Computed values

HSEsol gives a N atom occupying an O lattice site in CaIrO3 in P6322, no. 182 (1/18 substitution) a density of states within about 0.4 eV of the Fermi level of 0.246 states/eV per atom.
DFT (PBEsol) gives a neutral Al interstitial in In3AlP4 in R-3m, no. 166 (32-atom supercell, elemental reference states) a formation energy of 0.03 eV.
r2SCAN meta-GGA gives Y5Sc3As8 in R-3m, no. 166 a lattice constant a of 8.068 Å and a lattice constant c of 19.74 Å.
DFT (PBEsol) gives a Rh atom occupying an Ir lattice site in Mn4IrCoSi2 in P-4m2, no. 115 (1/4 substitution) a lattice constant a of 3.999 Å, a lattice constant c of 5.655 Å, a mean distance from the doped site to its 8 nearest neighbours of 2.479 Å and a change in volume per atom of -0.181 %.
DFT (PBEsol) gives D03 V3Al a formation energy of -0.09 eV per atom.
HLE17 predicts that the (110) surface of Cu2SnS2Se in Cmc21 (17.3 Å film) has an electron affinity of 6.05 eV.
r2SCAN meta-GGA gives the (010) face of CoCu2Al4 in Cm, no. 8 (thickness t = 4.1 Å) (remark: doubtful) a spin polarisation near the Fermi level of -2.07 %.
r2SCAN+D3(BJ)-ATM gives MgCd3Te4 in Cm, no. 8 (remark: doubtful: it includes the strain energy of another functional's geometry) a formation energy of -0.66 eV per atom.
r2SCAN meta-GGA gives a Te atom occupying a P lattice site in TiNi4P2 in P42/mnm, no. 136 (1/8 substitution) a lattice constant a of 6.849 Å, a lattice constant c of 3.565 Å, a mean distance from the doped site to its 6 nearest neighbours of 2.424 Å and a change in volume per atom of 3.710 %.
WC predicts that the (001) surface of BaSr2Pd in Cmcm (15.5 Å film) has a work function of 2.48 eV.
r2SCAN meta-GGA predicts that a Zn atom occupying a Pd lattice site in Pd2AgSn in P4/mmm, no. 123 (1/16 substitution) has a density of states within about 0.4 eV of the Fermi level of 0.429 states/eV per atom.
HLE17 gives a Bi atom occupying a Te lattice site in a sheet of WTe2 (1/24 substitution) a work function of 5.81 eV.
HSE06 hybrid DFT gives the (101) face of Ti4Ru5Ge in P4/mmm, no. 123 (thickness t = 11.9 Å) a density of states within about 0.2 eV of the Fermi level of 0.216 states/eV per atom.
DFT (PBEsol) predicts that MoMn2Al in P4/mmm, no. 123 has a longitudinal speed of sound in a polycrystal of 6.907 km/s, a transverse speed of sound in a polycrystal of 3.750 km/s and an elastic Debye temperature of 537.1 K.
HSE06 hybrid DFT gives Ge13Si in R3 (remark: doubtful: it includes the strain energy of another functional's geometry) a formation energy of 0.00 eV per atom.
HSE06 hybrid DFT gives Hf3TiCr2Si4 in Amm2, no. 38 a calculated band gap of 0.00 eV.